compound & space group & method & formation energy referenced to the Cm phases of Cd$_{2}$Hg$_{3}$ZnTe$_{6}$ and Mg$_{2}$Hg$_{3}$ZnTe$_{6}$ [meV/atom] \\
\hline
MgCdHg3ZnTe6 & P1 & DFT (LDA) & 0.346 \\